We ran HSE06 on Fe in an interstitial position in sapphire (Al2O3) (charge -1, spin 1/2, about C1 symmetry, nucleus: Al with 4 O at 1.79 to 2.04 Å and 1 Fe at 2.16 Å, 2.16 Å from the atom with the most spin) (remark: this charge is never the stable one) and found that its e²qQ/h of ²⁷Al is -15.0 MHz, its quadrupole asymmetry parameter is 0.45, its integrated spin magnetization in the atom's Voronoi volume is -0.088 electrons, its Ns↑ − Ns↓ in the atom's PAW sphere is -0.033 electrons, its p-projected spin magnetization within the atom's PAW sphere is -0.026 electrons and its integrated d spin density inside the atomic PAW sphere is -0.005 electrons. When the vacancy–H complex (V_N–H_i) in wurtzite AlN (charge -1, spin 1/2, about C1 symmetry, nucleus: Al with 3 N at 1.90 to 1.94 Å, 3.07 Å from the atom with the most spin) is calculated with r²SCAN on HSE06 geometries, the e²qQ/h of ²⁷Al is 3.71 MHz and the integrated spin magnetization in the atom's Voronoi volume is 0.160 electrons.